Simulation summary

formula & symmetry & functional & remark & total energy with respect to the Pmc21-ordered phase [meV atom⁻¹] \\
\hline
InGaAsP & Pm, no. 6 & SCAN & doubtful: it includes the strain energy of another functional's geometry & 11.77 \\